* gaseous Ta(NEt2)2⁺, rearranged, cation of: bis(diethylamido)tantalum: ωB97M-V//ωB97X-D3(BJ) (remark: a ground state's spin is unsure; spin-contaminated) ground-state spin multiplicity 1
* gaseous Mo(iPrCp)H⁺, cation of: hydrido(isopropylcyclopentadienyl)molybdenum: ωB97M-V//ωB97X-D3(BJ) (remark: a ground state's spin is unsure) ground-state spin multiplicity 4
* gaseous V(iBu)4: ωB97M-V//PBE0-D3(BJ) ground-state spin multiplicity 2
* gaseous CoFCl, name: chlorofluorocobalt: ωB97M-V//ωB97X-D3(BJ) ground-state spin multiplicity 4
* gaseous CoFCl⁺, cation of: chlorofluorocobalt: ωB97M-V//ωB97X-D3(BJ) ground-state spin multiplicity 5
* gaseous SeI⁺, cation of: selenium monoiodide: ωB97M-V//ωB97X-D3(BJ) ground-state spin multiplicity 3
* gaseous Ru(NH2)(OH)F4: ωB97M-V//ωB97X-D3(BJ) (remark: spin-contaminated) ground-state spin multiplicity 3
* gaseous NO2⁺, cation of: nitrogen dioxide: ωB97M-V//ωB97X-D3(BJ) ground-state spin multiplicity 1
* gaseous FeI2(CO)4⁺, rearranged, cation of: tetracarbonyldiiodoiron: ωB97M-V//ωB97X-D3(BJ) ground-state spin multiplicity 2
* gaseous ZrH: ωB97M-V//PBE0-D3(BJ) (remark: spin-orbit coupling is treated only roughly; a ground state's spin is unsure) ground-state spin multiplicity 4
* gaseous OsCl⁻, anion of: osmium monochloride: ωB97M-V//ωB97X-D3(BJ) ground-state spin multiplicity 5
* gaseous FeCp(SiH3)(CO)2⁻, anion of: dicarbonyl(cyclopentadienyl)(silyl)iron: ωB97M-V//ωB97X-D3(BJ) ground-state spin multiplicity 2